DFT results

| crystal | symmetry | theory | total magnetic moment per atom [μB/atom] |
|---|---|---|---|
| Rb$_2$LuCl$_5$ | #5 | DFT (PBE) | 0.00 |